DFT results

CaAl$_2$Se$_2$S$_2$ in Cccm, gap: HSE06, wavelength: 589, thickness: 500
functional: r2SCAN with independent particles and HSE06's gap, at 589 nm
refractive index n at 589 nm (below the direct band gap): 2.31
refractive-index anisotropy Δn at 589 nm (when below the direct energy gap): 0.134